First-principles data

Within PBEsol, the Ru$_{Nb}$ defect in NbScMg$_2$O$_6$ (#146) (1 in 4) is found to have a substitutional energy of 6.7 eV.
Within PBEsol, the v$_{In}$[0] defect (site 1 of 2) in GaInScN$_3$ (#5) (36-atom cell) (remark: doubtful: the moment doesn't fit the electron count, so bands are partly filled on this k-mesh) is found to have a net spin magnetisation per cell of 0.828 μB and a maximum local spin moment of 0.090 μB.
The (001) surface of Hf2Ir (I4/mmm) (5.2 Å film) was studied in r²SCAN, where its surface energy γ equals 2.3 J m-2.
The Sb$_{Si}$ defect (next to 3 Ge and 1 Sn) in ordered Si$_{0.5}$Ge$_{0.25}$Sn$_{0.25}$ (#166) (1 in 16) was studied in HSE06 (remark: doubtful: it includes the strain energy of another functional's geometry), where its substitutional energy equals 0.6 eV.
a (010)-oriented SnCsFBr$_2$ surface (#11) (13.1 Å film) was studied in r²SCAN+D3(BJ)+SOC (remark: doubtful: the cells may differ in a second way, such as a distortion that only some of them made, so their differences needn't come from the stated change), where its E$_{vac}$ − E$_{CBM}$ equals 2.2 eV.
a (100)-oriented Ni$_5$Ta surface (#12) (11.4 Å film) was studied in HSE06, where its computed band-gap energy equals 0.0 eV.
Pd substituting for Ru in Sr2RuNbO6 (Fm-3m) (1 in 4) was studied in rSCAN (remark: doubtful: a missing or small moment may come from starting with too little spin, or none), where its spin polarization P close to the Fermi level equals -64.11 %, its net spin magnetisation per cell equals 2.944 μB and its maximum local spin moment equals 0.798 μB.
Within LDA, CaCsHF$_2$ (#123) is found to have a volume of 17 Å3/atom.
The v$_{Se}$[0] defect (next to 1 Be) in Hg$_6$CdBeSe$_8$ (#111) (32-atom cell) was studied in evGW@r²SCAN, where its computed largest eigenvalue gap in the neighborhood of the Fermi level equals 1.039 eV and its computed ε(lowest unoccupied) − ε(highest occupied) equals 1.039 eV.
Within PBEsol, a (100)-oriented InAu$_8$ surface (#12) (12.9 Å film) is found to have an electron work function of 5.0 eV.
Within r²SCAN, a (110)-oriented Cu$_2$Hf surface (#139) (6.9 Å film) is found to have a computed band-gap energy of 0.0 eV.
Within SOGGA, a (10$\bar{1}$0)-oriented Al$_3$CuPd$_2$La$_3$ surface (#189) (18.8 Å film) is found to have an electronic DOS in a window of about ±0.2 eV centered on the Fermi energy of 0.688 states/eV per atom.
Within PET-OMat-S (machine-learned potential), the Ag$_{Mg}$ defect (next to 6 Mg and 8 Sc) in AlSc$_6$Mg$_5$ (#65) (1 in 15) is found to have a substitutional energy of -0.3 eV.
Within PBEsol+D3, the S$_{Sb}$ defect in Ba$_2$HgSbBi (#36) (1 in 6) (remark: doubtful: it includes the strain energy of another functional's geometry) is found to have a substitutional energy of -1.5 eV.
a (001)-oriented SnGe$_2$ surface (#12) (8.2 Å film, hydrogen-capped) was studied in WC, where its E$_{vac}$ − E$_{CBM}$ equals 3.7 eV.
Within PBEsol, a (101)-oriented ZnAg$_4$Au$_5$ surface (#123) (11.4 Å film) (remark: doubtful) is found to have an electronic DOS in a window of about ±0.2 eV centered on the Fermi energy of 0.320 states/eV per atom.
a (11$\bar{2}$0)-oriented Au$_3$Sr surface (#166) (11.7 Å film) was studied in BLYP, where its computed band-gap energy equals 0.0 eV.
A freestanding sheet of PtSn$_2$NbS$_8$ (#10) (1 layer) was studied in HSE06+D3(BJ) (remark: doubtful), where its electron work function equals 5.6 eV.
Within PBEsol, the Ni$_{Cu}$ defect in AlCuCo (#216) (1 in 16) is found to have an electronic DOS in a window of about ±0.4 eV centered on the Fermi energy of 1.104 states/eV per atom, a spin polarization P close to the Fermi level of -20.05 %, a net spin magnetisation per cell of 4.401 μB and a maximum local spin moment of 0.840 μB.
Within BEEF-vdW, the P$_{N}$ defect (next to 3 Mg, 1 Ti and 2 Zr) in ordered MgZr$_{0.5}$Ti$_{0.5}$N$_2$ (#10) (1 in 16) is found to have a computed largest eigenvalue gap in the neighborhood of the Fermi level of 0.730 eV and a computed ε(lowest unoccupied) − ε(highest occupied) of 0.730 eV.
Within r²SCAN+rVV10, Re substituting for Mn (site 1 of 2) in Mn4AuC2As (P-6m2) (1 in 16) is found to have an electronic DOS in a window of about ±0.4 eV centered on the Fermi energy of 0.429 states/eV per atom, a spin polarization P close to the Fermi level of -18.05 %, a net spin magnetisation per cell of 39.66 μB and a maximum local spin moment of 2.925 μB.
Within r²SCAN+rVV10, the Ga$_{Zn}$ defect in zinc indium selenide (#141) (1 in 4) is found to have a substitutional energy of 0.8 eV.
Within MACE-MPA-0 (machine-learned potential), GaIrRuV (#216) is found to have a volume of 14 Å3/atom.
A neutral Ge vacancy in Ba5Ge2Bi (I4/mcm) (32-atom cell, from the pure elements) was studied in PBEsol, where its defect formation enthalpy ΔH$_f$ equals 1.9 eV.